First-principles data

Ca2GeIn2Sr [Cmcm], r2SCAN-relaxed structure, a < b < c by r2SCAN + Boltzmann transport with a constant mean free path (remark: this method missed its lab check; so anisotropic that a polycrystal's value can lie far from the mean) => ordinary weak-field Hall coefficient at 295 K (negative if electron-like) (field along a) 52.4 ×10⁻¹⁰ m³/C, ordinary weak-field Hall coefficient at 295 K (negative if electron-like) (field along b) -3.24 ×10⁻¹⁰ m³/C, ordinary weak-field Hall coefficient at 295 K (negative if electron-like) (field along c) -6.76 ×10⁻¹⁰ m³/C, ordinary weak-field Hall coefficient at 295 K (negative if electron-like) (averaged over directions) 14.1 ×10⁻¹⁰ m³/C
polar orthorhombic (Pca21) HfO2, (111) film at 0% biaxial strain, lowest unconstrained path found for polarization reversal in 32 formula units by r2SCAN+rVV10 (remark: not checked against measurements) => switching barrier 62.4 meV per formula unit
first intermediate in the aqueous cleavage of the Si-Si bond of SiHF-Si on an edge of a ten-atom cage cut from silicon and capped with H, as on a (100) face (a cluster model of silicon) by OH⁻, 3 further explicit waters, etchant at 1 mol/L, associative path; at this point: adduct by ωB97M-V/SMD//B3LYP-D4 => Si-Si Wiberg bond order (bond to the leaving group) 0.89, intrinsic atomic orbital charge on the central Si 0.96 e, intrinsic atomic orbital charge on the leaving Si -0.04 e, Si-O Wiberg bond order (new bond) 0.67
clean (001) surface of germanium with 2×1 periodicity, reaction Al (second layer) + Ge (top layer) → Al (top layer) + Ge (second layer) (direct exchange between the top two layers; the two bonded atoms swap places directly, with no adatom or vacancy to help), cell cross-section 2.56 nm² parallel to the surface by RPBE//r2SCAN+rVV10 (remark: not checked against measurements) => reaction energy -0.33 eV
non-crystalline SiO2 with 4.1 surface OH groups per square nanometer, reaction O-H* + B2H6 → O-BH2* + BH3* + H2 (with further changes of bonds), cell footprint 1.45 nm² by HSE06-D3(BJ)//r2SCAN+rVV10 (remark: not checked against measurements; one patch of a glass that a learned potential made; other bonds change too; the slab has a lower form) => reaction energy (from the separated reactants to the adsorbed products) -0.05 eV, reaction energy (from the separated reactants to the separated products) 0.19 eV, desorption energy of the gaseous product 0.24 eV
InGaZnO4 in a low-density amorphous state at 5.53 g/cm³, O atom (bonded to 2 Ga and 2 Zn; to 2 Ga and 1 Zn without the defect; 3.15 Å from the defect) at interstitial H (charge +1; as a hydroxyl; nearest metals Zn at 2.5 Å, Ga at 2.5 Å, Zn at 2.5 Å, Ga at 2.7 Å and Zn at 3.0 Å) by LAK on r2SCAN geometries (remark: such values missed their lab check; a learned potential made the glass; the sign means little, as η is near 1) => quadrupole coupling C_Q of ¹⁷O 3.99 MHz
amorphous Si4O5N2, one NO molecule, at one cell's lowest site, centred 2.6 Å from the nearest atom of the undisturbed glass, closest contact N to O 2.75 Å by r2SCAN on r2SCAN+rVV10 geometries (remark: not checked against measurements; a learned potential made the glass; the search can miss sites where the gas takes an electron or reacts) => solution energy (from the free gas, negative if bound) -0.04 eV
titanium atom replacing molybdenum in a free-standing 2H-MoS2 monolayer by HSE06 hybrid DFT (remark: a lower bound, as the guest's own compounds aren't counted; not checked against measurements) => formation energy when neutral (Mo-rich, with Ti from hcp Ti) -0.01 eV, formation energy when neutral (S-rich, with Ti from hcp Ti) -2.93 eV
clean tungsten (110) surface, reaction Mo(PhEt)2 → C16H19Mo* + H* (by C-H scission; Mo(PhEt)2 = bis(ethylbenzene)molybdenum), cell footprint 1.13 nm² by rev-vdW-DF2//r2SCAN+rVV10 (remark: r2SCAN+rVV10 missed its lab check on barriers; a structure isn't fully relaxed; crowded by its periodic images) => transition-state energy (relative to the separated reactants) -3.25 eV
CHNH2(a) → NH2(a) + CH(a) on the (110) face of CsCl-prototype RuSi terminated by both Ru and Si by r2SCAN+rVV10//rev-vdW-DF2 (remark: not checked against measurements) => reaction energy (each species adsorbed separately) 0.00 eV
the gas-phase dissociative ionization e⁻ + AlH3(C2H4) → AlH3 + C2H4⁺ + 2 e⁻ by ωB97M-V//ωB97X-D3(BJ) (remark: not checked against measurements) => thermochemical threshold energy at 0 K 10.67 eV
single gas-phase pair of neutral B and Sc atoms, lowest state found, E(AB) − E(A) − E(B) by scalar-relativistic MP2 (remark: not checked against measurements) => interaction energy (0.8 Å apart) 60.43 eV, interaction energy (0.9 Å apart) 34.88 eV, interaction energy (1 Å apart) 20.34 eV, interaction energy (1.1 Å apart) 12.12 eV, interaction energy (1.2 Å apart) 7.373 eV, interaction energy (1.3 Å apart) 4.418 eV
amorphous Ga-Zn-O with Ga:Zn = 1:2, Zn atom (bonded to 4 O at 1.94 to 2.00 Å), defect-free, melt-quenched sample 2 by LAK on r2SCAN geometries (remark: such values missed their lab check; a learned potential made the glass) => quadrupole coupling C_Q of ⁶⁷Zn 13.3 MHz
bare zinc-blende ZnS(110) by HSE06 ΔSCF on r2SCAN+rVV10 geometries (remark: its lab check passed, but had no case like this) => core-level S 2p3/2 binding energy (interior line, about 4 Å deep, from the vacuum level, calibrated to one measured line) 167.06 eV
clean (001) surface of silicon with 2×1 periodicity, reaction SiH3Cl(g) → SiH2Cl* + H* (dissociative adsorption) at the two atoms of one dimer (bare Si and bare Si), cell cross-section 2.36 nm² parallel to the surface by transition-state theory on HSE06-D3(BJ)//r2SCAN+rVV10 (remark: r2SCAN+rVV10 missed its lab check on barriers) => log10 of the rate of crossing the barrier in s⁻¹ (from the gas at 1 Torr, per free site, 400 °C) 4.5, log10 of the rate of crossing the barrier in s⁻¹ (from the gas at 1 Torr, per free site, 600 °C) 3.9, log10 of the rate of crossing the barrier in s⁻¹ (from the gas at 1 Torr, per free site, 800 °C) 3.6, log10 of the rate of crossing the barrier in s⁻¹ (from the gas at 1 Torr, per free site, 1000 °C) 3.4, log10 of the rate constant of crossing the barrier in s⁻¹ (from the adsorbed state, 400 °C) 11.2, log10 of the rate constant of crossing the barrier in s⁻¹ (from the adsorbed state, 600 °C) 11.4
reaction Ru(acac)3(g) + 33/17 BH3(g) → Ru(s) + 33/17 BH2OC(CH3)(CHC(CH3)(O))(g) + 15/17 CH3CHO(g) + 1.456 C2H4(g) + 0.6176 CO2(g), acac: acetylacetonate by r2SCAN+rVV10//rev-vdW-DF2 (remark: this method missed its lab check, putting depositions too far uphill) => electronic reaction energy -2.88 eV, reaction free energy with each gas at 1 bar (200 °C) -4.40 eV, reaction free energy with each gas at 1 bar (300 °C) -4.72 eV, reaction free energy with each gas at 1 bar (400 °C) -5.04 eV
gas-phase dissociative electron attachment e⁻ + MgMeCl → MgCl⁻ + CH3 by CCSD(T)//ωB97X-D3(BJ) (remark: not checked against measurements) => thermochemical threshold energy at 0 K 1.16 eV
amorphous In-Ga-Zn oxide (In:Ga:Zn = 2:1:3), O atom (bonded to 1 In, 1 Ga and 1 Zn; 2.83 Å from the defect) at interstitial H (charge +1; as a hydroxyl; nearest metals Zn at 2.5 Å, Zn at 2.5 Å, In at 2.7 Å, Zn at 2.7 Å and In at 3.0 Å) by r2SCAN meta-GGA (remark: not checked against measurements; a learned potential made the glass; without the cell's charged background, about 0.2 eV higher per unit of positive charge; with the core hole its sign may differ) => initial-state O 1s binding-energy shift (relative to its element's mean in the defect-free film) 0.11 eV, initial-state O 1s binding-energy shift (relative to the same atom without the defect) -0.08 eV
SiH(NMe2)3 adsorbed on amorphous Al2O3 with 7.2 OH per nm², adsorbed as the whole molecule, 0.90 per square nanometre by r2SCAN+rVV10 (remark: one small patch, and a learned potential made the glass; the surface is metastable, as it has a lower form) => shortest bond from adsorbate N to surface Al 2.14 Å, shortest hydrogen bond (O-H···N, from the surface's H to the acceptor) 1.75 Å, largest change in Si-N bond length on adsorption 0.100 Å, largest change in C-N bond length on adsorption 0.051 Å, largest change in Si-H bond length on adsorption -0.027 Å
single Cu atom on freestanding 1H-MoS2 monolayer with two adjacent S column vacancies (four S atoms missing) by rev-vdW-DF2 on r2SCAN+rVV10 geometries (remark: the same calculation in r2SCAN+rVV10 missed its lab check; a lower state that displaces an atom of the sheet isn't counted) => binding energy (at its deepest site, against the free atom, positive if bound) 3.06 eV, energy relative to an adatom on the pristine sheet (at its deepest site) -1.71 eV
unimolecular dissociation pathway SbO(OH)⁻ → OH⁻ + SbO in vacuum by ωB97M-V//ωB97X-D3(BJ) (remark: not checked against measurements) => dissociation energy at 0 K 3.30 eV
beta-Ga2O3 [C2/m], complex formed by a F atom occupying an O lattice site and a Ga-site vacancy, charge 0, spin 1, on the Ga site with 4 O at a mean 1.84 Å and the O site with 3 Ga at a mean 1.91 Å, about C1 symmetry, nucleus: F with 2 Ga at 1.95 to 1.97 Å, part of the defect, 6.33 Å from the atom with the most spin by r2SCAN on HSE06 geometries (remark: in a test radical the isotropic part was over 25% off the all-electron value) => isotropic ¹⁹F hyperfine coupling a -0.04 MHz, axial ¹⁹F hyperfine coupling b (A∥ = a + 2b) 1.26 MHz
Σ3 (55-7)/(-1-13)[1-10] asymmetric tilt grain boundary in fcc Rh by RPBE (remark: not checked against measurements) => work of separation 3.08 J/m²
added Ru atom in a-Si4O5N2, lowest-energy site per supercell, averaged over supercells by PBEsol on r2SCAN geometries (remark: not checked against measurements; a learned potential made the glass; this method may prefer other sites; inside a band) => transition level above valence band (+3/+2) -0.63 eV